First-principles data

r2SCAN+rVV10 gives phosphorus triiodide [P6$_{3}$, #173] a depth of the polar well of 152.4 meV per atom and a barrier to reversing the polarisation of 152.4 meV per atom.
r2SCAN predicts that ZnIn$_{2}$SnN$_{4}$ [Pc, #7] has an energy of formation of -0.09 eV/atom.
r2SCAN predicts that NbRhZn$_{2}$ [F$\bar{4}$3m, #216] has a volume of 14.7 Å³/atom.
r2SCAN gives kesterite-type copper zinc silicon selenide an energy of formation of -0.49 eV/atom.